AgPdZr in P6_3/mmc, hexagonal by HSE -> electronic density of states near the Fermi level (within about 0.4 eV) 0.587 states/eV per atom
Ba2LaPd4Sn3 in P-4m2, tetragonal, neutral interstitial Sn (Sn_i), cell size N_atoms = 30 by r²SCAN -> electronic density of states near the Fermi level (within about 0.4 eV) 0.542 states/eV per atom
Ir5Ta3 in Cmmm, orthorhombic, substitutional Ni impurity at the Ir site (NiIr) (site 1 of 3), 1 out of 20 by HSE -> electronic density of states near the Fermi level (within about 0.4 eV) 0.479 states/eV per atom
Al3RhRu2 in P-3m1, trigonal, neutral vacancy on the Al sublattice (VAl) (next to 2 Rh and 6 Ru), cell size N_atoms = 36 by TM -> electronic density of states near the Fermi level (within about 0.4 eV) 0.697 states/eV per atom
La4PdZn in P4/mcc, tetragonal by r²SCAN -> electronic density of states near the Fermi level (within about 0.4 eV) 1.201 states/eV per atom
Nb2ZnAl3 in P63/mmc, Li substituting for Zn, 1 in 6 by HISS -> electronic density of states near the Fermi level (within about 0.4 eV) 0.268 states/eV per atom
ordered MoAs0.5P0.5 in Pmc2_1, orthorhombic by WC -> electronic density of states near the Fermi level (within about 0.4 eV) 0.626 states/eV per atom
Hf2Te3 in R-3, rhombohedral, neutral N interstitial (N_i), cell size N_atoms = 30 by GGA-PBEsol -> electronic density of states near the Fermi level (within about 0.4 eV) 0.442 states/eV per atom
Mn3FePt4Ni5 in Cm by r²SCAN (remark: not the ground state) -> electronic density of states near the Fermi level (within about 0.4 eV) 0.579 states/eV per atom, spin polarization P close to the Fermi level -37.12 %, maximum atom-resolved spin moment 3.843 μB, alloy formation enthalpy from the I4/m parent compounds Fe4Pt4Ni5 and Mn4Pt4Ni5 -2.339 meV per atom
Ce2Si7 in Cmmm, orthorhombic by GGA-PBEsol -> electronic density of states near the Fermi level (within about 0.4 eV) 1.006 states/eV per atom
CuPt in Pmc2_1, orthorhombic by r²SCAN -> electronic density of states near the Fermi level (within about 0.4 eV) 0.663 states/eV per atom
Mg12In3Bi in P4/mmm, Pb substituting for Mg (site 1 of 5), 1 in 24 by LDA -> electronic density of states near the Fermi level (within about 0.4 eV) 0.368 states/eV per atom